Simulation summary

Formula; Method; Remark; Result
film of SiGe (110) on KPrTe2 (10-14); r2SCAN+rVV10; -; "W_sep 0.66 J/m²; minimum distance across the interface d_min 2.64 angstrom; interface dipole Δ 0.88 eV"
Co on AlN(0001); r2SCAN with HSE06 band edges; this method failed its lab check; "n-type Schottky barrier 2.90 eV; p-type Schottky barrier 2.71 eV"
Pa (110) deposited on CrI3 (0001); r2SCAN+rVV10 with HSE06 band edges; this method failed a lab check: a barrier's change between two metals on one substrate; "n-type Schottky barrier 0.71 eV; p-type Schottky barrier 0.77 eV"
NiAl (110) bonded to C49-structured TiSi2 (010); r2SCAN+rVV10; -; interfacial distance 1.71 angstrom
In(101) on MgWO4(−111) (wolframite structure); r2SCAN+rVV10; this method failed a lab check: a work of adhesion's change between two substrates; "W_sep 0.43 J/m²; work of adhesion (capped at twice the metal surface energy) 0.43 J/m²; Young's contact angle 100 deg"
junction between InxAl1−xSb (x = 0.25) and AlxGa1−xSb (x = 0.9375) (substrate: GaSb(001)); HSE06 + SOC; -; "conduction band step from the first layer to the second layer 0.000 eV; valence band step from the second layer to the first layer 0.161 eV; calculated bandgap of the first layer 1.262 eV; calculated bandgap of the second layer 1.423 eV"
6H SiC (0001)B/ZnGeN2 (100) interface; r2SCAN+rVV10 with HSE06 band edges; -; "valence band step from the substrate to the film 0.85 eV; conduction band step from the substrate to the film 0.50 eV"
WIr on Ge(110); r2SCAN; -; interfacial energy 0.92 J/m²
I-42d CuAlSe2(110) on I-42d ZnSiAs2(110); r2SCAN+rVV10 with HSE06 band edges; not checked against measurements; "valence band step from the substrate to the film -0.64 eV; conduction band step from the substrate to the film -0.02 eV"
film of RhGa on F-terminated diamond (110); r2SCAN; -; interfacial energy -3.27 J/m²
P63/mmc CuAlO2(10-10) on Fm-3m AgBr(100); r2SCAN+rVV10 with HSE06 band edges; -; "valence band step from the substrate to the film 0.03 eV; conduction band step from the substrate to the film 1.59 eV"
Ta2O5 (100)/BaNiO3 (10-10) interface; r2SCAN+rVV10 with HSE06 band edges; -; "valence band step from the substrate to the film -0.64 eV; conduction band step from the substrate to the film 0.84 eV"